monoclinic zirconium oxide, interstitial O adjacent to Hf incorporated on the Zr sublattice (O_i–Hf_Zr), charge -1, spin 1/2, about C1 symmetry, nucleus: Zr with 8 O at 2.07 to 2.33 Å, 2.11 Å from the atom with the most spin / r2SCAN on HSE06 geometries (remark: this charge is never the stable one; the isotropic part is numerically unsure by about 3 MHz; the isotropic part lacks core polarization; in a test radical the isotropic part was over 25% off the all-electron value) / isotropic ⁹¹Zr hyperfine coupling a 14.1 MHz
bare buckled-dimer Si(100)-p(2×2) surface, band of the Hf-N stretch of N bonded to two C and Hf (mixed with the rock of CH3 bonded to C; 2 modes per cell) at the reacting site after the step Hf(NEtMe)4 → Hf(NEtMe)3* + NEtMe*, in-plane cell area of 1.2 nm² / rev-vdW-DF2 (remark: the product may have lower forms) / mean length of the stretching bonds 2.012 Å
wurtzite aluminium nitride (space group P6_3mc, No. 186), N vacancy defect adjacent to Zr incorporated on the Al sublattice (VN–ZrAl), charge 0, spin 1, about Cs symmetry, nucleus: N with 4 Al at 1.90 to 1.94 Å and 1 Zr at 2.86 Å, 2.86 Å from the atom with the most spin / HSE / isotropic ¹⁴N hyperfine coupling a 8.53 MHz / axial ¹⁴N hyperfine coupling b (A∥ = a + 2b) 0.90 MHz / quadrupole coupling eQVzz/h of ¹⁴N 0.67 MHz / field-gradient asymmetry η 0.09 / net spin on the atom (in its Voronoi cell) 0.054 electrons / net s spin on the atom (in its PAW sphere) 0.006 electrons
amorphous In-Ga-Zn-O (In:Ga:Zn = 2:1:3), O atom (of a hydroxyl; neighbours In at 2.20 Å (which has 6 O), In at 2.20 Å (5 O), In at 2.48 Å (4 O); H at 0.967 Å; 0.97 Å from the defect) at interstitial H (charge -1; as a hydroxyl; nearest metals In at 2.5 Å, In at 2.5 Å, Zn at 2.9 Å, In at 2.9 Å and Zn at 3.0 Å) / r²SCAN (remark: such values missed their lab check; a learned potential made the glass; metals trap two of the electrons, and in HSE06 such forms are almost never as stable as charge +1; includes a lasting rearrangement of the glass) / quadrupole coupling C_Q of ¹⁷O -7.05 MHz / field-gradient asymmetry η 0.56
hexagonal molybdenum monophosphide (space group P-6m2, No. 187), vacancy-mediated migration of Fe, substitutional on the P site, paired with V_P / optB86b-vdW on r2SCAN geometries (remark: not checked against measurements; an upper bound; activation energies built on it missed their lab check) / migration barrier (within the (001) plane) 1.82 eV / upper bound on the migration barrier (in all three dimensions) 3.45 eV / top of the highest hop in which the guest moves (above the lowest guest-vacancy pair) 0.65 eV
4H-SiC (space group P63mc), N on C's site next to O on C's site, on the hexagonal site of C and the hexagonal site of C, net spin 0 μB at charge +3 and 1 μB at charge +2 / HSE (remark: the pair isn't bound at some charges) / mass-weighted displacement ΔQ between the charge states (+3/+2) 2.99 amu^½ Å / largest displacement of an atom between the charge states (+3/+2) 0.59 Å
the aqueous cleavage of the Si-O bond of Si(OH)3-OB(OH)2 (a cluster model of borosilicate glass) by HO2⁻ (keeping its O-O bond), 3 further explicit waters, etchant at 1 mol/L, associative path / ωB97M-V/SMD//B3LYP-D4 (remark: this method missed its lab check) / electronic energy of the reactant complex relative to the separated reactants -90.8 kJ/mol / electronic energy of the first transition state relative to the separated reactants (Si-O forms) -58.4 kJ/mol / electronic energy of the intermediate relative to the separated reactants (adduct) -81.5 kJ/mol / electronic energy of the second transition state relative to the separated reactants (Si-O breaks and H transfer) -37.0 kJ/mol / electronic energy of the product complex relative to the separated reactants -69.7 kJ/mol
zinc-blende aluminium antimonide, Zr incorporated on the Al sublattice (ZrAl), charge state +1, free-carrier scattering neglected, defect concentration 1 × 10²⁰ cm⁻³ / r2SCAN + T-matrix and Boltzmann transport (remark: this method missed its lab check on dopants that give free carriers) / lattice thermal conductivity at 300 K (with only the defect's mass change) 41.2 W/(m K)
cubic gold dialuminide (space group Fm-3m, No. 225) / PBEsol on rescaled r2SCAN geometries / bulk density of states at the Fermi level 0.302 states/(eV atom)
the reaction HCHO* → CH2* + O* on Mo(110) precovered with 2.3 acac per nm², 1.75 nm² cell, acac: acetylacetonate / RPBE//rev-vdW-DF2 (remark: the layer rearranges into a lower form than its reference; the layer has a lower arrangement that the search missed) / reverse activation barrier from the separately adsorbed products 2.36 eV
zinc-blende SiGe, Fe incorporated on the Si sublattice (FeSi), ordered alloy, ground-state structure in each charge state / HSE (remark: not checked against measurements) / relaxation volume (charge -2, Fermi level at the valence band top) 5.4 Å³ / relaxation volume (charge -2, Fermi level at the conduction band bottom) 11.0 Å³ / slope of the formation energy with tensile biaxial strain in the (001) plane (charge -2, Fermi level at the valence band top, minimum over orientations) -44 meV/% / slope of the formation energy with tensile biaxial strain in the (001) plane (charge -2, Fermi level at the valence band top, maximum over orientations) -23 meV/% / slope of the formation energy with tensile strain under uniaxial stress along [110] (charge -2, Fermi level at the valence band top, minimum over orientations) -21 meV/% / slope of the formation energy with tensile strain under uniaxial stress along [110] (charge -2, Fermi level at the valence band top, maximum over orientations) -11 meV/%
[Sr(C6H5O2)(H2O)7]⁺ in aqueous solution, square antiprismatic, singlet, ligand bound by 1 phenolic O, protonated at phenolic O; ligand, in any protonation state: catecholate / ωB97M-V/SMD//B3LYP-D4 with no outer waters / Wiberg bond order from Sr to the ligand's phenolic O 0.06 / lowest Wiberg bond order from Sr to water 0.04 / highest Wiberg bond order from Sr to water 0.05
aqueous protolytic equilibrium [Fe(C2H8N2)(H2O)4]²⁺ ⇄ [Fe(C2H8N2)(OH)(H2O)3]⁺ + H⁺, ligand, in any protonation state: ethylenediamine / r2SCAN-D4/SMD//B3LYP-D4 with 12 explicit outer waters (remark: the same calculation in ωB97M-V/SMD missed its lab check; the method's mean absolute error on like measurements is 2.6 log units) / pKa at 25 °C 5.5
tetragonal lead titanium oxide, Pd incorporated on the Ti sublattice (PdTi) / HSE / emission width at 300 K (electron capture at charge -1) 0.69 eV
low-cristobalite SiO2(101) carrying 4.9 single silanol (≡Si–OH) sites per nm², etch step (*O)3SiF + HF(g) → (*O)2SiF2 + *OH (HF breaking the Si-O back bond; biaxially strained by -2%), simulation cell of 1.57 nm² / r2SCAN+rVV10 / highest occupied level of the slab (before the step, relative to vacuum) -8.26 eV / lowest unoccupied level of the slab (before the step, relative to vacuum) -1.50 eV / change in the cell's outward dipole (at the transition state, from the surface before the step) -0.09 e Å
cubic indium monophosphide (space group F-43m, No. 216), germanium on the phosphorus sublattice at the In-core 90° Shockley partial dislocation, Burgers vector 1/6⟨112⟩, line along ⟨110⟩, glide plane (111), core structure: glide set, with the double-period reconstruction, one defect per 16.7 Å of line / HSE06 on r2SCAN geometries (remark: the same calculation in r2SCAN missed its lab check in Si; includes the potential of a charged line, which depends on the cell) / binding energy to the dislocation (positive if they attract, Fermi level 0.82 eV above the valence band) 0.95 eV / binding energy to the dislocation (positive if they attract, Fermi level 1.35 eV above the valence band) 0.33 eV
monoclinic indium gallium zinc oxide (space group P2/m, No. 10), Zn vacancy defect adjacent to Al incorporated on the Zn sublattice (VZn–AlZn), no cation disorder, net spin moment per supercell 1 μB in charge state 0 and 0 μB in charge state -1 / HSE (remark: one charge is never the lowest (negative U); such energies were too low in their lab check) / vertical emission energy if radiative (electron capture at charge 0) 0.77 eV / vertical photoionization energy (electron release from charge -1) 3.01 eV / vertical photoionization energy (hole release from charge 0) 2.25 eV
orthorhombic molybdenum hemicarbide (space group Pbcn, No. 60), vacancy-mediated migration of Mn, on the Mo site, paired with a V_Mo, axes a < c < b / PBEsol on r2SCAN geometries (remark: not checked against measurements; a lower path may be missing; activation energies built on it missed their lab check) / migration barrier (along [100]) 2.79 eV / upper bound on the migration barrier (within the (010) plane) 2.91 eV / upper bound on the migration barrier (in all three dimensions) 2.91 eV / top of the highest hop in which the guest moves (above the lowest guest-vacancy pair) 2.08 eV
polar orthorhombic (Pca21) ZrO2 with Be on 3.12% of the cation sites and compensating vacancies on 1.56% of the O sites, clamped to the polar phase's (111) plane at -2% biaxial strain, in its own lowest orientation, one quasi-random Zr31BeO63 cell / r2SCAN+rVV10 (remark: not checked against measurements) / shortest edge of the pseudocubic cell 5.029 Å / middle edge of the pseudocubic cell 5.039 Å / longest edge of the pseudocubic cell 5.227 Å
α-Al2O3 (space group R-3c), Y on Al's site next to Y on Al's site, charge +2, spin 1, about C1 symmetry, nucleus: O with 3 Al at 1.87 to 2.02 Å, with the most spin / HSE / net p spin on the atom (in its PAW sphere) 0.574 electrons
amorphous indium gallium oxide with an atomic In:Ga ratio of 1:1, O atom (bonded to 3 In and 1 Ga; 3.02 Å from the defect) at an O vacancy holding one H (charge -1; as H on metal; the missing O was bonded to 1 In and 3 Ga; nearest metals In at 1.5 Å, Ga at 1.7 Å, Ga at 2.1 Å, Ga at 2.7 Å and Ga at 3.0 Å) / HSE06 on r2SCAN geometries (remark: such values missed their lab check; a learned potential made the glass; metals trap two of the electrons, and in HSE06 such forms are almost never as stable as charge +1; includes a lasting rearrangement of the glass) / quadrupole coupling C_Q of ¹⁷O 4.64 MHz
InP (F-43m) with Hg replacing 3.12% of the In atoms (6.1×10²⁰ cm⁻³), periodically repeated neutral impurity, at the pure host's r2SCAN+rVV10 lattice constants, SOC not included / LAK on r2SCAN geometries (remark: not checked against measurements) / band velocity relative to the undoped band's (corrected for the array's band folding, at the Fermi surface) 0.98 / spectral weight kept by the unfolded band (at the Fermi surface) 82 % / share of the band on Hg (at the Fermi surface) 6.0 % / share of the band on the replaced atom before doping (at the Fermi surface) 0.8 %
hydroxylated hexagonal La2O3(0001), with 10.0 OH per nm², band of the bend of OH bonded to three La (the 2nd highest in wavenumber of 3 such; one mode per cell) at the reacting site before the step O-HfCl3* + H2O → O-HfCl2(OH)* + HCl (earlier: HfCl4 binds at O-H and loses Cl as HCl), 1.2 nm² cell / r2SCAN+rVV10 (remark: such values missed their lab check in r2SCAN+rVV10; one of several forms of this termination; less sure, as it couples to atoms that were held) / harmonic wavenumber 632 cm-1
amorphous indium zinc oxide with an atomic In:Zn ratio of 1:3, O atom (bonded to 4 Zn; 3.71 Å from the defect) at interstitial H (charge -1; as H on metal; nearest metals Zn at 1.5 Å, Zn at 1.8 Å, Zn at 2.1 Å, Zn at 2.7 Å and Zn at 3.1 Å) / LAK on r2SCAN geometries (remark: such values missed their lab check; a learned potential made the glass; usually not the lowest form at this charge) / quadrupole coupling C_Q of ¹⁷O 1.65 MHz
2H-MoTe2 (P63/mmc) with W on 4.17% of the Mo sites (5.4×10²⁰ cm⁻³), bulk layered crystal, periodic array of neutral dopants, at the undoped r2SCAN+rVV10 lattice, no spin-orbit coupling / HSE06 on r2SCAN+rVV10 geometries (remark: not checked against measurements) / number of free carriers per dopant in the host's bands 0.00 / theoretical band gap of the undoped host 1.180 eV / theoretical gap between the doped cell's filled and empty bands (at the sampled k-points) 1.184 eV
aminated monoclinic HfO2(001), with 3.8 bridging NH2 and 3.8 bridging OH per nm², band of the wag of NH2 bonded to two Hf (mixed with the twist of NH2 bonded to two Hf; one mode per cell) at the reacting site before the step N-H* + SiMe3(NMe2) → N-SiMe3* + HNMe2, 1.1 nm² cell / GGA-PBEsol (remark: not checked against measurements) / infrared intensity (per cell, field normal to the surface) 1.5 km/mol
a Si vacancy near the interface of SiO2 on Si0.75Ge0.25(110) strained to Si, 8.7 Å into the Si0.75Ge0.25 from interface 1, at a site bonded to 4 Si / HSE (remark: one site in one model; a nearby site is lower; a lower state of another sort isn't counted; not converged with the cell's size; this method missed its lab check) / effective correlation energy U (charge +1) 0.09 eV / effective correlation energy U (charge 0) 0.77 eV
the reactant complex of the gas-phase ligand exchange WH2Cl4 + AlH3 → WH3Cl3 + AlH2Cl, singlet / PBE0-D3(BJ)//ωB97X-D3(BJ) (remark: not checked against measurements) / enthalpy at 298 K relative to the separated reactants -120.4 kJ/mol
CuAu-I ordered InGaAs2 (space group P-4m2, No. 115), Ag incorporated on the Ga sublattice (AgGa), N↑ − N↓ equivalent to 0 μB at q = 0 and 1 μB at q = -1 / HISS (remark: the spin is unsure; such values missed their lab check) / emission width at 0 K (electron capture at charge 0) 0.10 eV / emission width at 0 K (hole capture at charge -1) 0.08 eV
beta-trisilicon tetranitride, Al incorporated on the Si sublattice adjacent to Al incorporated on the Si sublattice (AlSi–AlSi), charge -1, spin 1/2, about Cs symmetry, nucleus: Si with 4 N at 1.69 to 1.75 Å, 4.4 Å from the atom with the most spin, mean of 2 alike / PBEsol on HSE06 geometries (remark: the isotropic part lacks core polarization) / isotropic ²⁹Si hyperfine coupling a 1.08 MHz / axial ²⁹Si hyperfine coupling b (A∥ = a + 2b) -0.12 MHz
GeH4 + CH3SH → GeH3SCH3 + H2 protolysis transition state in the gas phase, reaction path with spin multiplicity 1 / ωB97X-D3(BJ) / H-H distance (forming bond) 1.04 Å / H-H Mayer bond order (forming bond) 0.39
amorphous-phase Sc2O3, one He atom / r2SCAN+rVV10 (remark: not checked against measurements; a learned potential made the glass) / solution energy at the lowest site (from the free gas, negative if bound, median over 5 cells) 0.46 eV / solution energy at the lowest site with zero-point energy (from the free gas, negative if bound, median over 5 cells) 0.52 eV